[r2SCAN+rVV10] C₄H₁₀N₄Na₂O₇ [#2]: average QTAIM charge of Na = 0.90 e, average QTAIM charge of C = 0.40 e, average QTAIM charge of O = -0.93 e, average QTAIM charge of N = 0.05 e, average QTAIM charge of H = 0.29 e